With an optimally tuned hybrid (PBE-based, with a spin-orbit correction), we obtain for Sr₂PO₃F₃ (Cc) a calculated difference between the minimum direct gap and the fundamental gap with the optimally tuned hybrid functional of 0.24 eV.

With an optimally tuned hybrid (PBE-based, with a spin-orbit correction), we obtain for BaCuSF (P4/nmm) a calculated difference between the minimum direct gap and the fundamental gap with the optimally tuned hybrid functional of 0.00 eV.

With an optimally tuned hybrid (PBE-based, with a spin-orbit correction), we obtain for ilmenite-type NaBiO₃ a calculated difference between the minimum direct gap and the fundamental gap with the optimally tuned hybrid functional of 0.08 eV.

Calculations on rubidium titanium selenide (Rb₂TiSe₃) (Cmcm) with an optimally tuned hybrid (PBE-based, with a spin-orbit correction) yield a calculated difference between the minimum direct gap and the fundamental gap with the optimally tuned hybrid functional of 0.00 eV.

Calculations on Ba5H8Cl2 (R3m) with an optimally tuned hybrid (PBE-based, with a spin-orbit correction) yield a calculated difference between the minimum direct gap and the fundamental gap with the optimally tuned hybrid functional of 1.03 eV.

Calculations on Cd3ZnS4 (P-4m2) with an optimally tuned hybrid (PBE-based, with a spin-orbit correction) yield a calculated difference between the minimum direct gap and the fundamental gap with the optimally tuned hybrid functional of 0.00 eV.

With an optimally tuned hybrid (PBE-based, with a spin-orbit correction), we obtain for BaSrTiO4 (Cmcm) a calculated difference between the minimum direct gap and the fundamental gap with the optimally tuned hybrid functional of 0.00 eV.

Calculations on PbS₂O₇ (P1̄) with an optimally tuned hybrid (PBE-based, with a spin-orbit correction) yield a calculated difference between the minimum direct gap and the fundamental gap with the optimally tuned hybrid functional of 0.14 eV.